Calculations on Al3BNP3 (space group Cm) with DFT-LDA (remark: doubtful: it includes the strain energy of another functional's geometry) yield a formation energy from the elements of -0.5 eV atom⁻¹.
With MACE-MPA-0 (machine-learned potential), we obtain for the Y-Ni-Sn compound YNi4Sn (space group Cmmm) a formation energy from the elements of -0.4 eV atom⁻¹.
With r²SCAN, we obtain for Cu2ScAlCl8 (copper scandium aluminum chloride) (space group C2) a static εr of 5.
Calculations on RbYSSe (space group R3m) with r²SCAN yield a volume per atom of 29 A^3/atom.
With MACE-MPA-0 (machine-learned potential), we obtain for Ag2HgGeS4 (space group I-4) (remark: without LO-TO splitting) a highest Γ-point phonon frequency of 327 cm⁻¹.
With PBEsol+U, we obtain for Gd3RbK2S6 (space group C2/m) a magnetic moment of 1.8 μ_B/atom.
Calculations on tungsten dioxide (space group Fm-3m) ((001) biaxial strain, ε = -1%) with PET-MAD-S 1.6 (machine-learned potential) yield a total energy per atom referenced to zero strain of 3.616 meV atom⁻¹ and a mean in-plane stress σ∥ (positive = tensile) of -6.048 GPa.
With GGA-PBEsol, we obtain for K2HOCl (space group P2_1/m) a volume per atom of 21 A^3/atom.